{"compound": "AlP3N3HBr4Cl6", "space_group": "P-1", "method": "r2SCAN+rVV10", "electron mass (at 2° from [11−1]) [m_e]": 13}
{"compound": "BeBrCl", "space_group": "Ima2", "method": "r2SCAN+rVV10", "electron mass (along a) [m_e]": 0.51, "electron mass (along b) [m_e]": 0.56, "electron mass (along c) [m_e]": 0.68}